Calculated properties

tetragonal ordered In₀.₄Ga₀.₄Al₀.₂Sb [I-4m2, No. 119], (100)-oriented surface, 6.7 Å thick film
functional: HSE12s
remark: doubtful: it includes the strain energy of another functional's geometry
surface energy γ: 0.55 J/m2

monoclinic SrCoGe₂O₆ [C2/c, No. 15], (001)-oriented surface, 10.5 Å thick film
functional: r2SCAN
ionization potential: 4.62 eV

hexagonal Pt₂B [P6₃/mmc, No. 194], Mg(Pt), sublattice concentration 1/16
functional: MS0
average DOS within approximately ±0.4 eV of the Fermi level: 0.416 states/eV per atom

cubic Sc₃SiC [Pm-3m, No. 221]
functional: HSE06
bulk modulus: 117 GPa

monoclinic ZrTe₂ [C2/m, No. 12], (010)-oriented surface, 3.9 Å thick film
functional: vdW-DF3-opt1
conduction band minimum below the vacuum level: 4.71 eV

tetragonal TaCuZn₂ [P4mm, No. 99], (110)-oriented surface, 5.9 Å thick film
functional: HISS+SOC
calculated electronic band gap: 0.00 eV

Ir3Sn [P4/mmm]
functional: r²SCAN-L
average DOS within approximately ±0.4 eV of the Fermi level: 0.999 states/eV per atom

monoclinic Co₄Ni₈Cu [C2/m, No. 12]
functional: PET-OMat-S (machine-learned potential)
lowest zone-center optical phonon frequency (negative if imaginary): 91.30 cm⁻¹

triclinic GaSe₂ [P-1, No. 2], isolated sheet, 4 ML
functional: LDA
conduction band minimum below the vacuum level: 4.49 eV

monoclinic TaTe₄ [C2/c, No. 15]
functional: PBEsol
unit-cell parameter a: 9.203 Å
unit-cell edge length b: 9.222 Å
c lattice constant: 6.776 Å

orthorhombic Ta₂WPt [Ama2, No. 40]
functional: r2SCAN
E_f: -0.30 eV atom⁻¹

tetragonal ScAuAg [I4mm, No. 107], (110)-oriented surface, 5.0 Å thick film
functional: r²SCAN+SOC
work function: 3.91 eV